beta-Ga2O3 in C2/m, Co dopant on a Ga site, charge +1, spin 1/2, on the Ga site with 6 O at a mean 2.00 Å, about Cs symmetry, nucleus: O with 1 Co at 1.87 Å and 2 Ga at 1.87 to 1.99 Å, 1.87 Å from the atom with the most spin, mean of 2 alike
functional: PBEsol on HSE06 geometries
remark: the sign means little, as η is near 1
quadrupole coupling eQVzz/h of ¹⁷O: 5.91 MHz

HfZrO4 in Pc, interstitial N, polar orthorhombic phase, Hf and Zr in alternate (001) planes, charge +2, spin 1/2, about C1 symmetry, nucleus: O with 2 Hf at 2.14 to 2.30 Å, 2 Zr at 2.20 to 2.21 Å and 1 N at 2.36 Å, 2.36 Å from the atom with the most spin
functional: r2SCAN on HSE06 geometries
quadrupole coupling eQVzz/h of ¹⁷O: -1.34 MHz
net spin on the atom (in its Voronoi cell): 0.038 electrons

monoclinic ZrO2 in P21/c, Cu on Zr's site, charge +1, spin 1, about C1 symmetry, nucleus: O with 3 Zr at 2.08 to 2.19 Å and 1 O at 2.30 Å, 4.96 Å from the atom with the most spin
functional: r2SCAN on HSE06 geometries
remark: a lower, rearranged state exists
quadrupole coupling eQVzz/h of ¹⁷O: -3.50 MHz
net spin on the atom (in its Voronoi cell): 0.246 electrons

rutile TiO2 in P42/mnm, vacancy of O, charge +1, spin 1/2, about Cs symmetry, nucleus: O with 3 Ti at 1.75 to 2.03 Å, 2.03 Å from the atom with the most spin
functional: r2SCAN on HSE06 geometries
remark: the defect's images may have set the spin's place; its structure isn't quite that of the measured centre
quadrupole coupling eQVzz/h of ¹⁷O: 1.23 MHz
net spin on the atom (in its Voronoi cell): 0.011 electrons

Hf1 O2 in Pca21, N-vacancy pair (N(O)–V(O)), charge 0, spin 1/2, on the O site with 3 Hf at a mean 2.10 Å and the O site with 4 Hf at a mean 2.18 Å, about C1 symmetry, nucleus: O with 4 Hf at 2.13 to 2.29 Å, 2.13 Å from the atom with the most spin
functional: r2SCAN on HSE06 geometries
remark: the electron may be partly the host's own
quadrupole coupling eQVzz/h of ¹⁷O: -1.19 MHz
net spin on the atom (in its Voronoi cell): 0.015 electrons

alpha-quartz SiO2, B-Cu pair (B(Si)–Cu(i)), charge -1, spin 1/2, about C2 symmetry, nucleus: O with 1 B at 1.51 Å, 1 Si at 1.61 Å and 1 Cu at 2.07 Å, 2.07 Å from the atom with the most spin, mean of 2 alike
functional: r2SCAN on HSE06 geometries
remark: this charge is never the stable one
quadrupole coupling eQVzz/h of ¹⁷O: -5.43 MHz
net spin on the atom (in its Voronoi cell): 0.016 electrons

rutile SnO2, Fe dopant on a Sn site, charge 0, spin 2, about D2h symmetry, nucleus: O with 3 Sn at 2.05 to 2.07 Å, 4.69 Å from the atom with the most spin, mean of 2 alike
functional: r2SCAN on HSE06 geometries
quadrupole coupling eQVzz/h of ¹⁷O: 6.27 MHz
net spin on the atom (in its Voronoi cell): 0.009 electrons

α-Al2O3, La dopant on an Al site, charge +1, spin 1/2, about C1 symmetry, nucleus: O with 3 Al at 1.86 to 1.95 Å, 1 O at 2.08 Å and 1 La at 2.22 Å, 2.08 Å from the atom with the most spin
functional: r2SCAN on HSE06 geometries
quadrupole coupling eQVzz/h of ¹⁷O: -4.94 MHz
net spin on the atom (in its Voronoi cell): 0.353 electrons

Ga1 In1 O4 Zn1 in P2/m, N dopant on an O site, Ga and Zn ordered in rows, charge 0, spin 1/2, on the O site with 2 Ga and 2 Zn at a mean 2.03 Å, about Cs symmetry, nucleus: O with 1 Zn at 2.00 Å and 3 In at 2.15 to 2.16 Å, 2.93 Å from the atom with the most spin
functional: r2SCAN on HSE06 geometries
quadrupole coupling eQVzz/h of ¹⁷O: 0.46 MHz
net spin on the atom (in its Voronoi cell): 0.025 electrons

β-Si3N4, O-O pair (O(i)–O(i)), charge -1, spin 1/2, about C1 symmetry, nucleus: O with 2 Si at 1.59 to 1.79 Å, part of the defect, 2.64 Å from the atom with the most spin
functional: r2SCAN on HSE06 geometries
quadrupole coupling eQVzz/h of ¹⁷O: 4.36 MHz
net spin on the atom (in its Voronoi cell): -0.005 electrons

quartz-type GeO2, B dopant on a Ge site, charge +1, spin 1, about C1 symmetry, nucleus: O with 1 B at 1.38 Å and 1 Ge at 1.76 Å, 2.38 Å from the atom with the most spin
functional: r2SCAN on HSE06 geometries
remark: a lower, rearranged state exists
quadrupole coupling eQVzz/h of ¹⁷O: -6.58 MHz
net spin on the atom (in its Voronoi cell): 0.123 electrons

hafnon (HfSiO4), oxygen divacancy (V(O)–V(O)), charge -1, spin 1/2, about C1 symmetry, nucleus: O with 1 Si at 1.70 Å and 2 Hf at 2.08 to 2.22 Å, 4.08 Å from the atom with the most spin
functional: HSE06
remark: this charge is never the stable one; the sign means little, as η is near 1
quadrupole coupling eQVzz/h of ¹⁷O: -2.92 MHz
field-gradient asymmetry η: 0.99

Si2N2O in Cmc21, vacancy of N next to a vacancy of Si, charge +1, spin 1, about C1 symmetry, nucleus: O with 2 Si at 1.62 to 1.63 Å, 2.62 Å from the atom with the most spin
functional: r2SCAN on HSE06 geometries
quadrupole coupling eQVzz/h of ¹⁷O: -4.95 MHz
net spin on the atom (in its Voronoi cell): 0.047 electrons

wurtzite ZnO, N-vacancy pair (N(O)–V(Zn)), charge -2, spin 1/2, about Cs symmetry, nucleus: O with 3 Zn at 1.88 to 1.89 Å, 3.6 Å from the atom with the most spin, mean of 2 alike
functional: r2SCAN on HSE06 geometries
quadrupole coupling eQVzz/h of ¹⁷O: 4.16 MHz
net spin on the atom (in its Voronoi cell): 0.006 electrons